{"formula": "Si+Ti co-substituted ZrO2 with the tetragonal P42/nmc structure (cation-site fractions: 3.12% Si, 3.12% Ti)", "case": "fully relaxed, single Zr30SiTiO64 SQS", "xc": "r2SCAN+rVV10", "effective coordination number around O": 3.1, "average length of bonds to O [Å]": 2.103}
{"formula": "Ba-doped antipolar orthorhombic Pbca Hf0.5Zr0.5O2 with 3.12% Ba on the cation sites and 1.56% charge-compensating O vacancies on the O sites", "case": "epitaxially strained to the (001) plane of the polar phase at +1% biaxial strain, in its own lowest-energy orientation, single Zr16Hf15BaO63 SQS", "xc": "r2SCAN+rVV10", "effective coordination number around O": 3.3, "average length of bonds to O [Å]": 2.140}
{"formula": "HfO2 with the monoclinic P21/c structure and dual cation substitution by Sc (3.12%) and P (3.12%)", "case": "fully relaxed, single Hf30ScPO64 SQS", "xc": "r2SCAN+rVV10", "effective coordination number around O": 3.2, "average length of bonds to O [Å]": 2.084}
{"formula": "polar orthorhombic (Pca21) Hf0.5Zr0.5O2 with Gd on 12.5% of the cation sites and compensating vacancies on 3.12% of the O sites", "case": "clamped to the polar phase's (001) plane at -2% biaxial strain, in its own lowest orientation, one quasi-random Hf14Zr14Gd4O62 cell", "xc": "r2SCAN+rVV10", "effective coordination number around O": 3.3, "average length of bonds to O [Å]": 2.140}
{"formula": "zinc blende ZnO with Na on 25% of the cation sites and Sc on 25% of the cation sites", "case": "stress-free, one quasi-random Zn24Na12Sc12O48 cell", "xc": "r2SCAN+rVV10", "effective coordination number around O": 3.6, "average length of bonds to O [Å]": 2.004}